Compound  Symmetry  Case  Functional  Remark  Result
Hf3RhMn2Al3  P-62m  -  DFT-PBEsol  without LO-TO splitting  highest-frequency Γ mode without LO–TO splitting 350 1/cm
Pb$_3$RuY$_3$Ge$_2$  No. 189  constrained to the Y$_3$RuGa$_3$Ge$_2$ lattice  DFT-r2SCAN  doubtful  electronic density of states near the Fermi level (within about 0.2 eV) 0.416 states/eV per atom
C$_6$H$_{18}$Cl$_4$P$_2$Si  No. 14  at 0.5 GPa  PBEsol+D3  -  calculated energy gap 4.19 eV
Bi$_2$Cr$_2$Ra  No. 139  at 2 GPa  DFT-r2SCAN  -  volumetric change -4.421 %